{"compound": "bixbyite indium oxide", "space_group": "No. 206", "system": "N–Zn complex (N_O–Zn_In), charge +2, spin 1, on the In site with 6 O at a mean 2.19 Å, about C1 symmetry", "method": "HSE06", "remark": "such values missed their lab check; not corrected for spin contamination", "zero-field splitting D (spin-spin part only) [MHz]": 34644, "size of the zero-field splitting E (spin-spin part only) [MHz]": 367}
{"compound": "beta-silicon carbide", "system": "C–vacancy complex (C_Si–V_Si), 3C polytype, charge -1, spin 3/2, about Cs symmetry", "method": "HSE06", "remark": "such values missed their lab check; not corrected for spin contamination; values under 150 MHz may be the supercell's", "zero-field splitting D (spin-spin part only) [MHz]": -376, "size of the zero-field splitting E (spin-spin part only) [MHz]": 103}
{"compound": "diamond (carbon)", "system": "Na at a substitutional site, charge -1, spin 1, about C2v symmetry", "method": "PBEsol on HSE06 geometries", "remark": "such values missed their lab check; not a gapped ground state in this method; not corrected for spin contamination; D's sign means little", "zero-field splitting D (spin-spin part only) [MHz]": -888, "size of the zero-field splitting E (spin-spin part only) [MHz]": 269}
{"compound": "alpha-Al2O3", "space_group": "R-3c", "system": "C on O's site next to Ge on Al's site, charge +1, spin 1, about C1 symmetry", "method": "HSE06", "remark": "such values missed their lab check; not corrected for spin contamination", "zero-field splitting D (spin-spin part only) [MHz]": 21641, "size of the zero-field splitting E (spin-spin part only) [MHz]": 209}